formula & symmetry & functional & result \\
\hline
monoclinic RbCd$_3$V$_3$O$_{11}$ & P2$_1$/c, #14 & r2SCAN & mean Bader charge (Rb) 0.88 e; mean Bader charge (Cd) 1.41 e; mean Bader charge (V) 2.24 e; mean Bader charge (O) -1.08 e \\
Cr2VS4 & C2/m & r2SCAN & mean Bader charge (Cr) 1.38 e; mean Bader charge (V) 1.36 e; mean Bader charge (S) -1.03 e \\
Sr2MgNi3Ge4 & P-4m2 & r2SCAN & mean Bader charge (Sr) 1.35 e; mean Bader charge (Mg) 1.53 e; mean Bader charge (Ni) -0.44 e; mean Bader charge (Ge) -0.72 e \\
trigonal KBiHgBr$_6$ & P312, #149 & r2SCAN+rVV10 & mean Bader charge (K) 0.85 e; mean Bader charge (Bi) 1.54 e; mean Bader charge (Hg) 0.80 e; mean Bader charge (Br) -0.53 e \\
hexagonal Hf$_6$TiSb$_2$ & P-62m, #189 & r2SCAN & mean Bader charge (Hf) 0.75 e; mean Bader charge (Ti) -0.78 e; mean Bader charge (Sb) -1.85 e \\
CaMgRhGe2 & I-4m2 & r2SCAN & mean Bader charge (Ca) 1.40 e; mean Bader charge (Mg) 1.58 e; mean Bader charge (Rh) -1.00 e; mean Bader charge (Ge) -0.99 e \\
NaUF5 & P21/c & r2SCAN+U & mean Bader charge (Na) 0.92 e; mean Bader charge (U) 2.86 e; mean Bader charge (F) -0.75 e \\
monoclinic Y$_2$Ir$_2$In & C2/c, #15 & r2SCAN & mean Bader charge (Y) 1.70 e; mean Bader charge (Ir) -1.68 e; mean Bader charge (In) -0.05 e \\
tetragonal NbPd$_{14}$Sb & P4/mmm, #123 & r2SCAN & mean Bader charge (Nb) 1.57 e; mean Bader charge (Pd) -0.17 e; mean Bader charge (Sb) 0.74 e \\
cubic IrPtGe & F-43m, #216 & r2SCAN & mean Bader charge (Ir) -0.38 e; mean Bader charge (Pt) -0.47 e; mean Bader charge (Ge) 0.86 e \\
tetragonal Sc$_5$TiCu$_4$ & P4/mmm, #123 & r2SCAN & mean Bader charge (Sc) 1.39 e; mean Bader charge (Ti) -0.83 e; mean Bader charge (Cu) -1.54 e \\
orthorhombic MgNbZnIn & Pmmm, #47 & r2SCAN & mean Bader charge (Mg) 1.53 e; mean Bader charge (Nb) 0.12 e; mean Bader charge (Zn) -0.77 e; mean Bader charge (In) -0.88 e \\